At the HISS level, the •Si≡O3 defect near the interface of SiO$_2$ on Si-strained Si$_{0.75}$Ge$_{0.25}$(110) (4.3 Å into the amorphous SiO2 from interface 2, total charge 0, reaction: Si-Cl + H2O → Si-OH + HCl) (remark: one path at one site in one model; an end point may not be fully relaxed; the path dips below its start; not checked against measurements) shows an E$_a$,fwd of 1.01 eV and an energy of reaction (final minus initial state) of 0.45 eV.
At the HSE06 on r²SCAN geometries level, an O atom (neighbours Zn at 1.97 Å (which has 4 O), In at 2.22 Å (4 O), In at 2.26 Å (5 O), In at 2.30 Å (5 O); 4.16 Å from the defect) at an O vacancy holding one H (charge 0; as H on metal; the missing O was bonded to 3 In; nearest metals In at 2.0 Å, In at 2.3 Å, Zn at 2.8 Å, In at 2.8 Å and Zn at 3.2 Å) in amorphous indium zinc oxide with an atomic In:Zn ratio of 1:1 (remark: a learned potential made the glass; it may ionize in a larger cell; this form is never the stable one in HSE06) shows a s-channel spin population in the atom's projector augmented-wave sphere of 0.012 electrons and a p-orbital spin population in the atom's PAW sphere of 0.064 electrons.